When monoclinic Ba₂BiTaO₆ (+3% equibiaxial strain in (010)) is calculated with DFT (PBEsol) (remark: doubtful: two programs disagree under PBEsol), the energy relative to the unstrained structure is 18.77 meV per atom.
We ran MACE-MPA-0 (machine-learned potential) on In2Al4As5Bi in P3m1 (-2.25% biaxial strain in the (0001) plane, other dimensions held) and found that its energy relative to the unstrained structure is 12.19 meV per atom and its average in-plane stress (σ_xx + σ_yy)/2 (tensile > 0) is -3.424 GPa.
We ran SevenNet-0 (machine-learned potential) on Cu2 Hf1 Te3 in C2/m, monoclinic (-3.6% strain along [100], no Poisson relaxation) and found that its energy relative to the unstrained structure is 6.630 meV per atom and its σ_uniaxial (tensile > 0) is -2.390 GPa.
When B4 Ta3 in Immm, orthorhombic (under +3% shear between [100] and [001]) is calculated with PET-OMat-S (machine-learned potential), the energy relative to the unstrained structure is 5.976 meV per atom and the τ_shear is 6.174 GPa.
When Mn1 Si2 V5 in P4̄m2, tetragonal (+1.5% uniaxial strain parallel to [001]) is calculated with PET-MAD-S 1.6 (machine-learned potential), the energy relative to the unstrained structure is 2.285 meV per atom and the σ_uniaxial (tensile > 0) is 4.064 GPa.
When Ta2Se3 in P21/m (+3% biaxial strain in the (001) plane, other dimensions held) is calculated with PET-OMat-S (machine-learned potential), the energy relative to the unstrained structure is 14.53 meV per atom and the average in-plane stress (σ_xx + σ_yy)/2 (tensile > 0) is 3.425 GPa.
When ordered In₀.₅Ga₀.₅B₂As₃ in Cm, monoclinic (-1% uniaxial strain parallel to [001]) is calculated with DFT (PBEsol), the energy relative to the unstrained structure is 1.059 meV per atom and the σ_uniaxial (tensile > 0) is -1.926 GPa.
We ran SevenNet-l3i5 (machine-learned potential) on ordered W₀.₆Mo₀.₄ in Fmmm, orthorhombic (+1.5% strain along [001], no Poisson relaxation) and found that its energy relative to the unstrained structure is 4.243 meV per atom and its σ_uniaxial (tensile > 0) is 5.561 GPa.
We ran MACE-MPA-0 (machine-learned potential) on Y3Ni2MnAl3 in P-62m (-0.75% biaxial strain in the (0001) plane) and found that its energy relative to the unstrained structure is 0.426 meV per atom and its average in-plane stress (σ_xx + σ_yy)/2 (tensile > 0) is -0.483 GPa.
We ran DFT (PBEsol) on 2H-YCuO₂ in P6₃/mmc, hexagonal (+1.2% equibiaxial strain in (101̄0)) and found that its energy relative to the unstrained structure is 3.064 meV per atom and its average in-plane stress (σ_xx + σ_yy)/2 (tensile > 0) is 3.043 GPa.
We ran rev-vdW-DF2 on Pt2 Se6 Zr1 in C2/m, monoclinic (+2.4% (001) biaxial strain, out-of-plane dimension fixed) and found that its energy relative to the unstrained structure is 7.991 meV per atom and its average in-plane stress (σ_xx + σ_yy)/2 (tensile > 0) is 2.298 GPa.
We ran SevenNet-0 (machine-learned potential) on ordered Ru₃Al₂Si₀.₅Ge₀.₅ in C2/m, monoclinic (+1% strain along [100], no Poisson relaxation) and found that its energy relative to the unstrained structure is 1.097 meV per atom and its σ_uniaxial (tensile > 0) is 2.597 GPa.
When monoclinic SrBiO₃ (under +1.5% shear between [100] and [010]) is calculated with DFT (PBEsol), the energy relative to the unstrained structure is 0.665 meV per atom and the τ_shear is 0.916 GPa.
When Hf1 S2 Sn1 Te2 in Imma, orthorhombic (+2.4% equibiaxial strain in (001)) is calculated with PET-MAD-S 1.6 (machine-learned potential), the energy relative to the unstrained structure is 5.754 meV per atom and the average in-plane stress (σ_xx + σ_yy)/2 (tensile > 0) is 1.369 GPa.
When Al2 Ru1 in I4/mmm, tetragonal (+2% uniaxial strain parallel to [110]) is calculated with DFT (r2SCAN), the energy relative to the unstrained structure is 5.148 meV per atom and the σ_uniaxial (tensile > 0) is 6.023 GPa.
We ran PET-OMAD-S+D3(BJ) (machine-learned potential) on ordered Cs₀.₂₅Rb₀.₂₅K₀.₅SrBi in I4mm, tetragonal (+1.6% (001) biaxial strain, out-of-plane dimension fixed) and found that its energy relative to the unstrained structure is 2.229 meV per atom and its average in-plane stress (σ_xx + σ_yy)/2 (tensile > 0) is 0.497 GPa.
When F6 Ge1 K2 in P3̄m1, trigonal (+2.4% equibiaxial strain in (0001)) is calculated with MACE-MPA-0 (machine-learned potential), the energy relative to the unstrained structure is 2.834 meV per atom and the average in-plane stress (σ_xx + σ_yy)/2 (tensile > 0) is 1.199 GPa.
When InGaMgO4 in R3m (+0.8% biaxial strain in the (0001) plane) is calculated with revTPSS, the energy relative to the unstrained structure is 1.004 meV per atom and the average in-plane stress (σ_xx + σ_yy)/2 (tensile > 0) is 2.066 GPa.
When tetragonal SrSnO₃ (-1.5% equibiaxial strain in (001)) is calculated with rigid-ion Morse (force field), the energy relative to the unstrained structure is 5.276 meV per atom and the average in-plane stress (σ_xx + σ_yy)/2 (tensile > 0) is -4.258 GPa.
When tetragonal InTe in I4/mcm (+2.4% uniaxial strain along [001], other dimensions held) is calculated with DFT (PBEsol), the energy relative to the unstrained structure is 3.320 meV per atom and the σ_uniaxial (tensile > 0) is 1.373 GPa.
We ran DFT (r2SCAN) on ordered ScGa₂Al₀.₅In₀.₅O₆ in C2, monoclinic (+1% uniaxial strain parallel to [100]) and found that its energy relative to the unstrained structure is 0.556 meV per atom and its σ_uniaxial (tensile > 0) is 1.738 GPa.
When HfO2 in Pmn21 (+3.38% shear strain between [100] and [010]) is calculated with DFT (PBEsol), the energy relative to the unstrained structure is 3.606 meV per atom and the τ_shear is 3.077 GPa.
When Si2 Ta1 in C2/m, monoclinic (-1% uniaxial strain parallel to [001]) is calculated with PET-OMAD-S (machine-learned potential), the energy relative to the unstrained structure is 1.034 meV per atom and the σ_uniaxial (tensile > 0) is -2.076 GPa.
When Bi1 O4 Y1 in I4₁/amd, tetragonal (-1.6% equibiaxial strain in (001)) is calculated with DFT (r2SCAN), the energy relative to the unstrained structure is 5.373 meV per atom and the average in-plane stress (σ_xx + σ_yy)/2 (tensile > 0) is -3.266 GPa.
We ran DFT (r2SCAN) on simple cubic Si (+0.75% equibiaxial strain in (001)) (remark: doubtful: the k-mesh, or the interpolation on it, may be too coarse) and found that its energy relative to the unstrained structure is 1.714 meV per atom and its average in-plane stress (σ_xx + σ_yy)/2 (tensile > 0) is 2.060 GPa.
When Al2 Cu1 Ni3 in P3m1, trigonal (+2.4% equibiaxial strain in (112̄0)) is calculated with EAM (force field) (remark: doubtful: it relaxed to a cell whose proportions differ from the given one's by over 8%), the energy relative to the unstrained structure is 6.010 meV per atom and the average in-plane stress (σ_xx + σ_yy)/2 (tensile > 0) is 3.138 GPa.
We ran MACE-MPA-0 (machine-learned potential) on B1 W2 in I4/mcm, tetragonal (-2.25% uniaxial strain parallel to [001]) and found that its energy relative to the unstrained structure is 6.856 meV per atom and its σ_uniaxial (tensile > 0) is -8.078 GPa.
We ran PET-MAD-S 1.6 (machine-learned potential) on wurtzite InSb in P6₃mc, hexagonal (under +1.12% shear between [112̄0] and [0001]) and found that its energy relative to the unstrained structure is 0.242 meV per atom and its τ_shear is 0.189 GPa.
We ran DFT (r2SCAN) on Cd1 Ga4 Sb4 Se1 in R3m, rhombohedral (+0.8% equibiaxial strain in (0001)) and found that its energy relative to the unstrained structure is 1.203 meV per atom and its average in-plane stress (σ_xx + σ_yy)/2 (tensile > 0) is 0.920 GPa.
When Pd3Si4 in C2/m (+2% biaxial strain in the (001) plane, other dimensions held) is calculated with PET-OMat-S (machine-learned potential), the energy relative to the unstrained structure is 10.88 meV per atom and the average in-plane stress (σ_xx + σ_yy)/2 (tensile > 0) is 5.188 GPa.
When ordered Sn₀.₁₈₇₅Ge₀.₇₅Si₀.₀₆₂₅ in R3m, rhombohedral (+1.6% equibiaxial strain in (0001)) is calculated with hybrid DFT (HSE06) (remark: doubtful), the energy relative to the unstrained structure is 6.142 meV per atom.
When Al6GaP4As3 in R3m (+0.8% biaxial strain in the (0001) plane) is calculated with PET-MAD-S 1.6 (machine-learned potential), the energy relative to the unstrained structure is 1.382 meV per atom and the average in-plane stress (σ_xx + σ_yy)/2 (tensile > 0) is 1.294 GPa.